{"formula": "Cu1 Ni2 Pd3", "sg": "C2/m", "xc": "r2SCAN meta-GGA", "maximum magnetic moment on an individual atom [Bohr magnetons]": 1.06, "volume magnetization μ_0M [T]": 0.40, "abs(P(E_F)) [%]": 61}
{"formula": "Cr1 Cs1 Fe1 Li1 O9 V2", "sg": "P2_1/m", "xc": "HSE06 hybrid DFT", "theoretical electronic band gap [eV]": 3.30}
{"formula": "N4 Ti1 Zr3", "sg": "R-3m", "xc": "r2SCAN meta-GGA", "volume [Å3/atom]": 11.4}
{"formula": "Co1 Si2 Tc1", "sg": "Ibam", "case": "no spin", "xc": "r2SCAN meta-GGA", "calculated density [g/cm³]": 7.41, "cohesive energy [eV atom⁻¹]": 5.44, "DOS(E_F) [per eV per atom]": 0.53}
{"formula": "Fe2 Mo1 O6", "sg": "P2/c", "xc": "r²SCAN+U", "net magnetic moment μ [Bohr magnetons per atom]": 0.00}
{"formula": "Ag1 Cd2 In1 S4", "sg": "Pmn2_1", "xc": "r²SCAN+rVV10", "modulus of rigidity (G) [GPa]": 15, "Young modulus [GPa]": 41}
{"formula": "LaMg2H7", "sg": "P41212", "xc": "r2SCAN meta-GGA", "ΔH_f [eV atom⁻¹]": -0.43}
{"formula": "Ca1 Nb1 O6 Ti1 Y1", "sg": "Cc", "xc": "r2SCAN meta-GGA", "modulus of rigidity (G) [GPa]": 79, "Young modulus [GPa]": 207}
{"formula": "Au2 Bi1 Si3", "sg": "P-1", "xc": "r2SCAN meta-GGA", "ΔH_f [eV atom⁻¹]": 0.05}
{"formula": "InOsO4", "sg": "P2/c", "xc": "r2SCAN meta-GGA", "net magnetic moment μ [Bohr magnetons per atom]": 0.00}
{"formula": "tetragonal SiS2", "sg": "I-42d", "xc": "HSE06 hybrid DFT", "theoretical direct band gap [eV]": 4.33}
{"formula": "Co1 Cr1 Er1 Si2", "sg": "P4/nmm", "xc": "r2SCAN meta-GGA", "bulk modulus B_0 [GPa]": 131}
{"formula": "WNi3P5", "sg": "Pmn21", "xc": "r²SCAN+rVV10", "ΔH_f [eV atom⁻¹]": -0.45}
{"formula": "Mg6Ti8N9", "sg": "P-3m1", "xc": "r2SCAN meta-GGA", "net magnetic moment μ [Bohr magnetons per atom]": 0.00}
{"formula": "Co3 In3 P4", "sg": "Pm", "xc": "r²SCAN+rVV10", "ΔH_f [eV atom⁻¹]": -0.33}
{"formula": "O6 Sc3 Tm1", "sg": "Pcca", "xc": "r2SCAN meta-GGA", "volume [Å3/atom]": 12.4}
{"formula": "La3 Sb1 Si3", "sg": "Cmcm", "xc": "r2SCAN meta-GGA", "volume [Å3/atom]": 27.3}
{"formula": "LaPtPO", "sg": "C2/m", "xc": "r²SCAN+rVV10", "ΔH_f [eV atom⁻¹]": -2.14}
{"formula": "dirhodium phosphide(331) surface", "sg": "Fm-3m", "xc": "DFT (PBEsol)", "E_vac − E_F [eV]": 4.77}
{"formula": "O6 Si1 Sr2 Ti1", "sg": "P4/mmm", "xc": "r2SCAN meta-GGA", "net magnetic moment μ [Bohr magnetons per atom]": 0.00}
{"formula": "silver aluminate", "sg": "I-42d", "xc": "r2SCAN meta-GGA", "bulk modulus B_0 [GPa]": 125}
{"formula": "Bi2 Ca1 O6 Si1", "sg": "P2_1/c", "xc": "r2SCAN meta-GGA", "calculated density [g/cm³]": 6.49, "energy relative to competing phases [meV/atom]": 39, "cohesive energy [eV atom⁻¹]": 5.09}
{"formula": "Fe3 Li1 Ni3 P3 Si1", "sg": "P-6m2", "xc": "r2SCAN meta-GGA", "ΔH_f [eV atom⁻¹]": -0.42}
{"formula": "Nb2 Se5 Zn2", "sg": "C2/m", "xc": "r²SCAN+rVV10", "calculated density [g/cm³]": 6.23, "energy relative to competing phases [meV/atom]": 203, "cohesive energy [eV atom⁻¹]": 4.13, "DOS(E_F) [per eV per atom]": 0.27}